Formula; Space group; Method; Result; expt.
Ag2 Ba1 Ge1 S1 Te3; P1; r²SCAN+rVV10; "rate of change of the band gap with pressure -65.7 meV/GPa; calculated band gap volume deformation potential 1.87 eV; calculated V(∂Eg^dir/∂V) 1.87 eV; bulk modulus B 28.4 GPa"; -
Ca2RhAg; P4/mmm; r²SCAN; "shortest Ca–Ag distance 3.06 Å; shortest Ca–Rh distance 3.06 Å"; -
Na3As-type Rb₃Sb; -; r²SCAN + spin-orbit coupling; r2SCAN Eg w/ SOC 0.45 eV; Rb3Sb (cubic, Li3Bi type, Fm-3m): band gap 1.0 eV (p-type)
Sr7Au3; P63mc; r²SCAN; "partial DOS of Sr 4d states at EF per eV and Sr atom 0.70; partial DOS of Au 5d states at EF per eV and Au atom 0.037"; -